First-principles data

1. MgZn3S3Se (R3m), (11-20) surface, 9.9 Å film: GGA-PBE IP 5.9 eV
2. FeNiB2 (P21/m), (010) surface, 7.5 Å film: GGA-PBEsol (remark: doubtful) IP 5.4 eV
3. Ga2Al3As5 (R3m), (11-20) surface, 4.1 Å film: LDA IP 5.5 eV
4. open-framework silicon (Si24), (001) slab, 19.1-Å-thick slab passivated with hydrogen: HSE06@PBE IP 4.7 eV
5. (001)-oriented tetragonal ordered Zr0.5Ti0.5O2 surface (I41/a, #88), 7.8 Å thick film: GGA-PBE IP 7.4 eV
6. (110)-oriented CsCl-type cesium hydride surface (Pm-3m, #221), 16.3 Å thick film: HSE IP 3.5 eV
7. (11-20)-oriented rhombohedral ordered Zn0.5Hg0.5Se0.5Te0.5 surface (R3m, #160), 6.4 Å thick film: GGA-PBEsol IP 5.3 eV
8. (11-20)-oriented rhombohedral ordered YSc0.5In0.5N2 surface (R3m, #160), 5.0 Å thick film: LDA IP 3.5 eV
9. (010)-oriented monoclinic SnHfS4 surface (Pc, #7), 12.6 Å thick film: PBE0@PBE IP 7.0 eV
10. (010)-oriented monoclinic AgKO2 surface (P21/c, #14), 3.7 Å thick film: GGA-PBEsol IP 3.9 eV
11. NaO3Cl (P21/m), (001) surface, 6.2 Å film: revTPSS IP 6.8 eV
12. ordered In0.5Ga0.5P0.5As0.5, thin (11-20)-oriented layer, about 8 Å thick, orientation given in the ordered crystal's axes, with nitrogen in place of the outermost arsenic: GGA-PBE IP 5.2 eV